First-principles data

| Crystal | Space group | Case | Theory | Remark | Result |
|---|---|---|---|---|---|
| Ba3Zn6Si4TeO20 | #12 | - | r²SCAN | - | static k value 12 |
| alpha-MoO3 | Pnma | holes | HSE06 with spin–orbit coupling | - | peak relaxation-time-normalized power factor at room temperature 16 ×10¹⁰ W/(m K² s); peak relaxation-time-normalized power factor at 600 K 34 ×10¹⁰ W/(m K² s); peak relaxation-time-normalized power factor at 900 K 51 ×10¹⁰ W/(m K² s) |
| Ba2MgBiSb | #36 | temperature: 600 K | r²SCAN+rVV10 | - | ω at 50% κ_ph accumulation (100 nm grains) 33 cm^-1; ω at 90% κ_ph accumulation (100 nm grains) 74 cm^-1 |
| gamma-TeO2 | P212121 | electrons | HSE06 with spin–orbit coupling | - | peak relaxation-time-normalized power factor at room temperature with S at least 100 μV K⁻¹ in absolute value 8.1 ×10¹⁰ W/(m K² s) |
| Bi2Ge2Se5 | #164 | n-type conduction | HSE06 with spin–orbit coupling | - | Seebeck coefficient at room temperature and a carrier concentration of 1e+18 cm⁻³ -302 μV/K; Seebeck coefficient at room temperature and a carrier concentration of 1e+19 cm⁻³ -140 μV/K; Seebeck coefficient at room temperature and a carrier concentration of 1e+20 cm⁻³ -63 μV/K |
| inverse spinel Mg2SnO4 | Imma | electrons | r²SCAN with spin–orbit coupling | - | Seebeck coefficient at room temperature and a carrier concentration of 1e+18 cm⁻³ -351 μV/K; Seebeck coefficient at room temperature and a carrier concentration of 1e+19 cm⁻³ -166 μV/K; Seebeck coefficient at room temperature and a carrier concentration of 1e+20 cm⁻³ -47 μV/K |
| MnSbSe2I | C2/m | - | r²SCAN+rVV10 | without LO-TO splitting | highest optical phonon frequency at Γ 219 cm^-1 |
| CuRhO2 | P63/mmc | electrons | HSE06 with spin–orbit coupling | - | Seebeck coefficient at 900 K and a carrier concentration of 1e+18 cm⁻³ -734 μV/K; Seebeck coefficient at 900 K and a carrier concentration of 1e+19 cm⁻³ -536 μV/K; Seebeck coefficient at 900 K and a carrier concentration of 1e+20 cm⁻³ -340 μV/K; Seebeck coefficient at 900 K and a carrier concentration of 1e+21 cm⁻³ -158 μV/K |
| Sc2RuSi2 | #12 | - | r²SCAN | - | rms displacement of Si along the a axis at 298 K 0.075 Å; rms vibrational amplitude of Si in the b direction at 298 K 0.068 Å; r.m.s. amplitude of thermal vibration of Si along the c-axis at T = 298 K 0.071 Å |
| Nd3TaO7 | #20 | - | r²SCAN | - | maximum Pockels coefficient r_max 0.59 pm/V; (n³r)_max 5.31 pm/V; highest n³r normalized by the relative permittivity in the field direction 0.22 pm/V |
| Mg2Ta2O7 | #2 | n-type conduction | HSE06 with spin–orbit coupling | - | Seebeck coefficient at room temperature and a carrier concentration of 1e+18 cm⁻³ -589 μV/K; Seebeck coefficient at room temperature and a carrier concentration of 1e+19 cm⁻³ -392 μV/K; Seebeck coefficient at room temperature and a carrier concentration of 1e+20 cm⁻³ -210 μV/K; Seebeck coefficient at room temperature and a carrier concentration of 1e+21 cm⁻³ -96 μV/K |
| HoHO | #216 | - | r²SCAN | signs depend on the cell's orientation | r41^el -0.88 pm/V |